Calculated properties

Formula & Symmetry & System & Method & Remark & Impurity–vacancy binding energy (positive if attractive) [eV] \\
\hline
RuTi & Pm-3m & vacancy-mediated migration of Pd, occupying the Ti lattice site, associated with a missing Ti atom & optB86b-vdW on r2SCAN geometries & not checked against measurements; may not be converged with the cell's size & -0.41 \\
Ru$_2$Al$_3$ & I4/mmm & vacancy-mediated migration of Ni, occupying the Ru lattice site, associated with a missing Ru atom & RPBE on r2SCAN geometries & not checked against measurements & 0.21 \\